an O vacancy near the interface of amorphous HfO2 on amorphous InGa3Zn2O8, 6.3 Å into the amorphous InGa3Zn2O8 from interface 1 / HSE06 (remark: one site in one model; a metastable level; this method missed its lab check) / (+1/0) charge transition level above the VBM of amorphous InGa$_{3}$Zn$_{2}$O$_{8}$: 1.34 eV
vacant O site near the boundary between non-crystalline Al$_{2}$O$_{3}$ and non-crystalline InGa$_{3}$Zn$_{2}$O$_{8}$, 1.2 Å from interface 1 on the amorphous Al$_{2}$O$_{3}$ side / r2SCAN (remark: one site in one model; one charge is only metastable; a nearby site is lower; a lower state of another sort isn't counted; includes a wider rearrangement of the stack; a lower structure may be missing; the same calculation in HSE06 missed its lab check) / (+2/+1) charge transition level above the VBM of amorphous InGa$_{3}$Zn$_{2}$O$_{8}$: 2.53 eV / (+2/0) charge transition level above the VBM of amorphous InGa$_{3}$Zn$_{2}$O$_{8}$: 2.17 eV